Simulation summary

At the r2SCAN level, tetragonal Ta<sub>5</sub>Nb<sub>4</sub>Mo (P4/mmm, No. 123) shows a colour CIELAB (L*) of 75, a colour CIELAB (a*) of 4, a colour CIELAB (b*) of -2 and a colour CIELAB (C*) of 4.
According to r2SCAN, CaAg2Sn (Fm-3m) has a colour CIELAB (L*) of 87, a colour CIELAB (a*) of -5, a colour CIELAB (b*) of 3 and a colour CIELAB (C*) of 6.
At the r2SCAN level, tetragonal Sr<sub>2</sub>AuAl<sub>7</sub> (P4mm, No. 99) shows a colour CIELAB (L*) of 82, a colour CIELAB (a*) of 1, a colour CIELAB (b*) of 0.00 and a colour CIELAB (C*) of 1.
According to r2SCAN, rhombohedral Hf<sub>5</sub>S<sub>8</sub> (R-3m, No. 166) has a colour CIELAB (L*) of 48, a colour CIELAB (a*) of 26, a colour CIELAB (b*) of -15 and a colour CIELAB (C*) of 30.
According to r2SCAN, tetragonal Ba<sub>2</sub>Au<sub>4</sub>Ge<sub>3</sub>Si (P-4m2, No. 115) has a colour CIELAB (L*) of 75, a colour CIELAB (a*) of 3, a colour CIELAB (b*) of 1 and a colour CIELAB (C*) of 3.
At the r2SCAN level, Ba3Rh2Hg2 (C2/m) shows a colour CIELAB (L*) of 75, a colour CIELAB (a*) of 0.00, a colour CIELAB (b*) of 2 and a colour CIELAB (C*) of 2.
According to r2SCAN, trigonal VMnFe (P3m1, No. 156) has a colour CIELAB (L*) of 79, a colour CIELAB (a*) of 2, a colour CIELAB (b*) of 1 and a colour CIELAB (C*) of 3.
At the r2SCAN level, tetragonal Cu<sub>2</sub>AuZn<sub>2</sub> (P4/mbm, No. 127) shows a colour CIELAB (L*) of 83, a colour CIELAB (a*) of -2, a colour CIELAB (b*) of -3 and a colour CIELAB (C*) of 3.